Computed values

Compound  Case  Method  Remark  log10 of the net rate per site in s⁻¹ at 150 °C, ignoring competing reactions  log10 of the net rate per site in s⁻¹ at 250 °C, ignoring competing reactions  log10 of the net rate per site in s⁻¹ at 350 °C, ignoring competing reactions  log10 of the net rate per site in s⁻¹ at 450 °C, ignoring competing reactions
a-HfO2 (6.7 OH/nm²)  reaction Ru(acac)3 → Ru(acac)2* + acac* (Ru(acac)3 = tris(acetylacetonato)ruthenium), A = 2.39 nm², P = 10 Pa  transition-state theory on optB88-vdW//r²SCAN+rVV10  r2SCAN+rVV10 missed its lab check on sticking probabilities; a higher saddle may lie on the way; a lower path may exist; one patch of a glass that a learned potential made; the product can fall back, so it assumes a further step that takes 1 s; the saddle covers only part of the step; with estimated vibrations  -9.6  -9.1  -10.5  -11.4